Formula; System; Theory; Remark; r(H–Ti) for the bond formed, product structure [Å]
a-TiO2 (4.1 OH/nm²); "reaction C3H9OSi* + H2 → C3H10OSi + H* at a full inhibitor layer of (dimethylamino)trimethylsilane (bound by SiMe3(NMe2) + H* → SiC3H9* + C2H7N; 3.4 per nm²), simulation cell cross-section 1.46 nm²"; r2SCAN+rVV10; one patch of a glass that a learned potential made; 1.71